First-principles data

| crystal | space group | theory | result |
|---|---|---|---|
| NbBO4 | I41/amd | r²SCAN | quadrupole coupling size (B) 0.070 MHz; highest NQR line (B) 0.035 MHz; field gradient Vzz (O) -6.40 ×10²¹ V/m²; field gradient's asymmetry (O) 0.89; quadrupole coupling size (O) 3.96 MHz; highest NQR line (O) 1.07 MHz |
| samarium oxysulfide | P-3m1, trigonal | r²SCAN | distance to the next valence band 0.00 eV |
| Y3SbTe2 | P-3m1, trigonal | r2SCAN+rVV10 | resistivity times mean free path along worst axis 16.7 ×10⁻¹⁶ Ω m² |
| NiZrGe | Pnma, orthorhombic | r²SCAN | elastic constant (C11) 268 GPa; elastic constant (C12) 107 GPa; elastic constant (C13) 95.2 GPa; elastic constant (C22) 260 GPa; elastic constant (C23) 129 GPa; elastic constant (C33) 276 GPa |
| MgZrRhGa | F-43m | r²SCAN | bulk over shear modulus 3.12; longitudinal sound speed 5.02 km/s; transverse sound speed 2.38 km/s; mean sound speed 2.68 km/s; Debye temperature 310 K; minimum lattice thermal conductivity 0.82 W/(m K) |
| PrCeO2Te | I4mm, tetragonal | r²SCAN | net moment without the 4f moments of Pr 1 μB per formula unit; magnetisation without the 4f moments of Pr 0.11 T |
| Fe2ZrP2 | I4/mmm, tetragonal | r²SCAN | net magnetic moment 0.0 μB/atom |
| NpBaCsO4 | I4mm, tetragonal | r2SCAN+U | electrons per atom (filled shells, Np 5f) 3.7; band centre from the valence band top (filled shells, Np 5f) -1.96 eV; electrons per atom (filled shells, O 2p) 4.8; band centre from the valence band top (filled shells, O 2p) -3.21 eV |
| MgScO(BO3) | Pnma | HSE | calculated band gap 6.4 eV |
| GaInTeO6 | P-31c, trigonal | r²SCAN | gap slope with pressure 53.3 meV/GPa; calculated gap slope with log volume -9.11 eV; calculated least direct gap slope with log volume -9.59 eV; hydrostatic bulk modulus 171 GPa |
| NiCuTl2F6 | P4/mmm, tetragonal | r2SCAN+U | mean electron effective mass 4.50 m_e |
| AlRuF6 | R-3 | r²SCAN | calculated least direct gap slope with log volume 0.11 eV; log moment slope with log volume 0.11; hydrostatic bulk modulus 43.9 GPa |
| MnZnLa2O6 | C2/m, monoclinic | r2SCAN+U | largest spin moment within a sphere 2.61 μB |
| PbSr4Te5 | I4/mmm, tetragonal | r2SCAN+rVV10 | electron density of states mass 0.83 m_e; effective density of conduction states at 300 K 1.9e+19 per cm³; distance to the next conduction band 0.32 eV; hole mass 0.28 m_e; hole density of states mass 1.0 m_e; effective density of valence states at 300 K 2.5e+19 per cm³ |
| RhLi4H5 | I4/mmm, tetragonal | r²SCAN | absorption of a small sphere in water (400 to 700 nm) 30 μm²/μm³; absorption of a small sphere in water (700 to 1350 nm) 22 μm²/μm³ |
| Ga2Zn5Ag4 | P2/m, monoclinic | r²SCAN | interband ε2 (0.5 eV) 105; interband ε2 (0.75 eV) 67; interband ε2 (1 eV) 67; interband ε2 (1.25 eV) 57; interband ε2 (1.5 eV) 40; interband ε2 (2 eV) 24 |
| NiNbZr | P21/m, monoclinic | r²SCAN | field gradient Vzz (Zr) 5.12 ×10²¹ V/m²; field gradient's asymmetry (Zr) 0.97; quadrupole coupling size (Zr) 21.8 MHz; highest NQR line (Zr) 5.78 MHz; field gradient Vzz (Nb) 7.55 ×10²¹ V/m²; field gradient's asymmetry (Nb) 0.40 |
| Y6C3Te2 | C2/m | r²SCAN | net spin moment (with spin-orbit coupling) 1.27 μB per formula unit |
| GdCo3Ga2 | P6/mmm | r²SCAN | plasma frequency 3.36 eV; rms Fermi velocity 3.16 ×10⁵ m/s; resistivity times mean free path 17.2 ×10⁻¹⁶ Ω m²; lowest plasma frequency 2.26 eV; highest plasma frequency 4.87 eV; resistivity times mean free path along best axis 9.25 ×10⁻¹⁶ Ω m² |
| Ga12MnY4 | Im-3m, cubic | r²SCAN | magnetisation 0.090 T; spin polarisation at Fermi level -12 % |
| PaTl3S4 | Cmmm, orthorhombic | r2SCAN with spin–orbit coupling | valence spin splitting 0.00 meV; valence spin splitting coefficient α 0.00 eV Å; conduction spin splitting 0.00 meV; conduction spin splitting coefficient α 0.00 eV Å |
| Cd4ZnS5 | R3m | HSE | calculated least direct gap 2.20 eV; calculated band gap with spin-orbit coupling 2.18 eV |
| HgAg2CaCl6 | R3, rhombohedral | r2SCAN+rVV10 | calculated least direct gap with spin-orbit coupling 1.81 eV |
| KCs3Cl4 | Cmmm, orthorhombic | r2SCAN+rVV10 shifted to the HSE06 gap | onset of direct absorption at 1 per μm 6.24 eV; calculated onset above band gap 0.11 eV; onset of direct absorption at 10 per μm 6.81 eV; direct absorption at 589 nm 0.00 per μm; efficiency of an ideal solar cell 0.5 μm thick by direct absorption 0.0 % |